We ran r²SCAN on a Zn atom (neighbours O at 1.90, 1.90 and 1.96 Å; nearest metal Zn at 2.95 Å; 2.38 Å from the defect) at an O vacancy (charge +2; the missing O was bonded to 2 In and 1 Zn; nearest metals In at 2.1 Å, Zn at 2.4 Å, In at 3.0 Å, Zn at 3.0 Å and In at 3.2 Å) in amorphous In-Zn oxide (In:Zn = 2:1) (remark: such values missed their lab check; a learned potential made the glass; includes a lasting rearrangement of the glass) and found that its nuclear quadrupole coupling constant C_Q of ⁶⁷Zn is 47.4 MHz and its η (EFG) is 0.52.